TiO2 (Fd-3m) by PBE0 → calculated largest energy gap near the Fermi level 5.569 eV, calculated occupied-unoccupied gap 5.569 eV [experimental value: TiO2 (anatase, I41/amd): band gap 3.23 eV]
NaLiS2 (C2/m), (010) facet, 4.6 Å slab by HSE06@PBE → electron affinity χ 2.92 eV
LaYAl6 (P-6m2), (11-20) facet, 6.4 Å slab by PBEsol → calculated energy band gap 0.00 eV
Si3Ge5 (P-43m) by PBEsol → crystal density 4.257 g cm⁻³, average nearest-neighbor distance 2.415 angstrom, lattice parameter a 5.588 angstrom, mean interatomic distance between germanium and its 4 nearest neighbouring atoms 2.425 angstrom, mean interatomic distance between silicon and its 4 nearest neighbouring atoms 2.411 angstrom
In4Ga4As3P5 (Amm2) by PBE0+D3(BJ) (remark: doubtful: it includes the strain energy of another functional's geometry) → mixing enthalpy with respect to Amm2 InGaAs2 and Amm2 InGaP2 3.737 meV per atom
Cs2Rb2Au7Sn2 (R3m) by PET-OMat-S (machine-learned potential) → atomic volume 32.4 Å3/atom
Cu2Co2AsSb (P4mm), neutral vacant As site, 24-atom simulation cell by PBE (remark: doubtful) → total spin moment per cell 0.001 μ_B
TiMoS4 (P-6m2), Sb at the S position (next to 3 Mo), 1 of 16 replaced by GFN1-xTB (tight binding) → density of electronic states g(E) within roughly 0.4 eV on either side of the Fermi level 0.690 states/eV per atom
In4P3As (R3m), neutral As-on-In antisite (site 2 of 4), +1% equibiaxial strain in (0001) ∥ cubic {111}, supercell size: 32 atoms by PBEsol → average outward displacement of the defect's nearest neighbors -0.033 angstrom, maximum displacement of a host atom from its unrelaxed position 0.125 angstrom
NbWMo2S8 (Pmm2), neutral vacant S site (next to 2 Mo and 1 Nb), 24-atom simulation cell by PBE+D3(BJ) → average outward displacement of the defect's nearest neighbors -0.023 angstrom, maximum displacement of a host atom from its unrelaxed position 0.055 angstrom
TiSiO4 (Cmmm), (100) facet, 12.5 Å slab by PBE → calculated direct gap E_g,dir 1.255 eV
Hf3Zr3C2N2 (P1) by AM05 → density of electronic states g(E) within roughly 0.4 eV on either side of the Fermi level 0.494 states/eV per atom
NbMoS4 (Cm), sheet, 3 layers by r2SCAN+rVV10 → density of electronic states g(E) within roughly 0.2 eV on either side of the Fermi level 0.477 states/eV per atom
shandite Ni3Sn2S2, Se at the S position, 1 of 8 replaced by LDA (remark: doubtful: it includes the strain energy of another functional's geometry) → energy of substitution 0.96 eV
Cd2HgSeTe2 (Imm2), (010) surface, 9.2 Å film by r2SCAN → electron affinity χ 4.22 eV
rock-salt PbSe (Fm-3m), (001) surface, 9.2 Å film by PBEsol → calculated energy band gap 0.68 eV [experimental value: bulk PbSe (Fm-3m): band gap 0.28 eV (direct)]
chalcopyrite CdGeAs2 by PET-OMAD-S (machine-learned potential) → atomic volume 25.0 Å3/atom
Bi3AsSb4Se6Te6 (Pm) by r2SCAN+rVV10 (remark: doubtful: it includes the strain energy of another functional's geometry) → mixing enthalpy with respect to Cm Bi2Sb2Se3Te3 and Cm As2Sb2Se3Te3 10.02 meV per atom
AuBe (P213) by PBE → density of electronic states g(E) within roughly 0.4 eV on either side of the Fermi level 0.227 states/eV per atom
chalcopyrite AgInS2 (I-42d), (110) surface, 4.2 Å film by r2SCAN → E_vac − E_VBM 6.32 eV
BiSbTe3 (R3m), isolated sheet, 3-layer stack by HSE06 (remark: doubtful) → electron affinity χ 4.43 eV
Li2La2In11Ga (Fmm2) by PBE (remark: doubtful: it includes the strain energy of another functional's geometry) → mixing enthalpy with respect to P4/mmm LiLaIn6 and P4/mmm LiLaGa6 7.198 meV per atom
L12 FePd3 (Pm-3m), (111) facet, 4.5 Å slab by PBE → total magnetic moment per atom 1.05 μ_B/atom
Ti2GeSi3 (P2) by PW91 → density of electronic states g(E) within roughly 0.4 eV on either side of the Fermi level 0.353 states/eV per atom
Al4AsSb3 (Cm), (010) facet, 6.4 Å slab by TPSS → electron affinity χ 5.00 eV
alpha-Na2CO3 by PBE → E_form -1.73 eV/atom [experimental value: Na2CO3 (C2/m): formation enthalpy -1130.7 kJ/mol (298.15 K)]
HfNbC2 (P4/mmm) by PBE → atomic volume 11.9 Å3/atom
SrTiO3 (P4/mbm), H at the O position (site 2 of 2), 1 of 18 replaced by PBEsol → calculated largest energy gap near the Fermi level 2.024 eV, calculated occupied-unoccupied gap 0.000 eV [experimental value: undoped SrTiO3 (cubic perovskite, Pm-3m): band gap 3.2 eV]
θ-TaN (P-6m2), (11-20) facet, 8.9 Å slab by MACE-MPA-0 (machine-learned potential) → surface formation energy 2.68 J/m2
Hf2Ti3MoN6 (Cm) by r2SCAN → atomic volume 10.4 Å3/atom
Al3AsP2O12 (C2) by PBEsol → mixing enthalpy with respect to P3121 AlAsO4 and P3121 AlPO4 0.954 meV per atom
TaRhTe3S, isolated sheet by PET-MAD-S 1.6 (machine-learned potential) → enthalpy of mixing from the two-dimensional end members TaRhTe4 and TaRhS4 of the same structure type -45.99 meV per atom